At the PBEsol level, Co_Al at the Σ3 (112)[1-10] STGB in CsCl-type IrAl (one impurity atom per 0.88 nm²) (remark: not checked against measurements) shows a segregation energy from a substitutional site in bulk IrAl (negative if bound) (most stable site) of -0.17 eV.